Calculated properties

ordered Hg0.5Zn0.5O (P3m1, no. 156), at 10 GPa; PBE; volume 13.7 Å³ per atom